- rock-salt YAs [Fm-3m]: PW91 density of states within about 0.2 eV of the Fermi level 0.109 states/eV per atom
- EuSrTi2O6 [No. 121]: GGA-PBEsol (remark: doubtful) density of states within about 0.2 eV of the Fermi level 0.584 states/eV per atom, spin polarisation near the Fermi level 68.37 %
- FeS [P4/nmm], -0.8% biaxial strain in the (001) plane: PBE+D3(BJ) density of states within about 0.2 eV of the Fermi level 0.553 states/eV per atom, mean Fermi velocity 3.062 10⁵ m/s, energy relative to the unstrained cell 1.760 meV/atom, mean in-plane stress, positive in tension -1.837 GPa
- tetragonal SnP, biaxially strained by -2% in the (001) plane: WC density of states within about 0.2 eV of the Fermi level 0.234 states/eV per atom, mean Fermi velocity 14.00 10⁵ m/s, energy relative to the unstrained cell 12.09 meV/atom, mean in-plane stress, positive in tension -4.515 GPa